Calculated properties

Z-phase CrNbN ((001) plane strained biaxially by -1.2%) was studied in GGA-PBE, where its lattice strain perpendicular to the (001) planes equals 0.695 %.

rhombohedral ZrSiS4 (No. 166) was studied in r²SCAN+rVV10, where its density of states within about 0.2 eV of the Fermi energy equals 0.461 states/eV per atom.